tetragonal La4PdAg3 (P4/mmm), Pt-on-Ag substitution (PtAg) (14-fold site), 1 in 12
functional: DFT-HSE06
remark: doubtful: it includes the strain energy of another functional's geometry
ΔE_sub: -1.9 eV

tetragonal HfZr2CN2 (I4/mmm), Si-on-C substitution (SiC), 1 in 5
functional: DFT-PBEsol
ΔE_sub: 3.5 eV

In2Ga4As3Sb3 (P31m), Al substituting for In, 1 in 6
functional: DFT-PBEsol
ΔE_sub: -0.2 eV

V3Mo3B4 (C2), Ti substituting for V (6-fold site), 1 in 9
functional: MACE-MPA-0 (machine-learned potential)
ΔE_sub: -0.3 eV